Computed values

Formula	Symmetry	Case	Functional	Result
rhombohedral Cu7Nb6	#166	(10-11) facet, 12.6-Å-thick slab	HSE	DOS near E_F (about ±0.2 eV) 0.683 states/eV per atom
cubic GaCo2V	#225	-	LDA	DOS near E_F (about ±0.2 eV) 0.753 states/eV per atom; mean magnitude of the group velocity on the Fermi surface 1.943 10⁵ m/s; spin polarization P close to the Fermi level 36.40 %; largest single-site spin moment (m_max) 0.839 μB
tetragonal CoRuSc6	#139	-	r²SCAN	DOS near E_F (about ±0.2 eV) 0.642 states/eV per atom; spin polarization P close to the Fermi level 61.91 %; largest single-site spin moment (m_max) 1.345 μB
tetragonal AgSc3Mg4	#123	(110) facet, 12.3-Å-thick slab	HISS	DOS near E_F (about ±0.2 eV) 0.640 states/eV per atom
Rh2YB2C	-	thin (100)-oriented layer, ~8 Å thick	r²SCAN	DOS near E_F (about ±0.2 eV) 0.298 states/eV per atom
tetragonal YMg5Ca2	#139	(100) facet, 5.3-Å-thick slab	r2SCAN+D3(BJ)-ATM	DOS near E_F (about ±0.2 eV) 0.932 states/eV per atom
tetragonal AgMgSr6	#139	(100) facet, 8.6-Å-thick slab	r²SCAN	DOS near E_F (about ±0.2 eV) 1.191 states/eV per atom
Sc3TaNb2C6	C2/m	(010) surface, 14.3 Å film	r2SCAN+SOC	DOS near E_F (about ±0.2 eV) 0.229 states/eV per atom